[r2SCAN+rVV10] a-Al2O3 with a surface OH coverage of 7.2 per nm², tricarbonyl(trimethylenemethane)ruthenium adsorbed on a full inhibitor layer of (dimethylamino)trimethylsilane (bound by SiMe3(NMe2) + H* → SiC3H9* + C2H7N; 2.7 per nm²), surface cell area 1.11 nm² (remark: one patch of a glass that a learned potential made; the slab has a lower form): shortest distance from the molecule's O to the surface's H = 1.97 Å, height of the precursor's Ru above the undisturbed layer's top heavy atom = 1.2 Å, net Bader charge of the adsorbed molecule = -0.01 e
[r2SCAN+rVV10] a-SiO2 with a surface OH coverage of 4.1 per nm², Mo(CO)6 adsorbed on a full inhibitor layer of 2,2,6,6-tetramethyl-3,5-heptanedione (enol) (bound by Hthd + OH* → C11H19O2* + H2O; 1.4 per nm²), less one molecule per cell,, surface cell area 1.45 nm² (remark: one patch of a glass that a learned potential made; the slab has a lower form): shortest distance from the molecule's O to the surface's H = 1.95 Å, height of the precursor's Mo above the undisturbed layer's top heavy atom = -1.5 Å, net Bader charge of the adsorbed molecule = -0.02 e